{"compound": "hydrogen-covered silicon (001) 2×1 surface", "system": "reaction Si2H6(g) + H* → Si2H5* + H2(g) (exchange with a surface group; the molecule's Si atom gives one of its own H atoms to the leaving group, and takes the surface's) at a surface Si atom, 2.36 nm² cell", "method": "rev-vdW-DF2//r²SCAN+rVV10", "remark": "not checked against measurements", "adsorption energy before reaction (negative if bound) [eV]": -0.35, "reaction energy (from the separated reactants to the separated products) [eV]": -0.36, "reaction energy (from the separated reactants to the adsorbed products, before desorption) [eV]": -0.41, "desorption energy of the gaseous product [eV]": 0.05}
{"compound": "SiI2N(C(CH3)(NCH3))(CH3)* → SiIN(C(CH3)(NCH3))(CH3)* + I* on Si-terminated RhSi(011) (MnP-type, b < a < c)", "method": "rev-vdW-DF2", "remark": "this method missed its lab check; the saddle has no imaginary mode on a rigid slab", "activation barrier from the adsorbed reactant [eV]": 0.00}
{"compound": "dissociative electron attachment to gas-phase GeClBr2 yielding Cl⁻ and GeBr2", "method": "CCSD(T)//ωB97X-D3(BJ)", "remark": "not checked against measurements", "thermochemical threshold energy at 0 K [eV]": -1.54}
{"compound": "gaseous SbH2(NiPr2)", "method": "PBE0-D3(BJ)", "shortest Sb-H distance (centre to ligand) [Å]": 1.714, "longest Sb-H distance (centre to ligand) [Å]": 1.728, "Sb-N distance (centre to ligand) [Å]": 2.025, "intrinsic atomic orbital charge on the central Sb [e]": 0.56, "Bader charge on the central Sb [e]": 1.21}